DFT results

At the HSE06 level, CsNaSe (No. 187) shows a ΔE<sub>f</sub> of -1.13 eV atom⁻¹.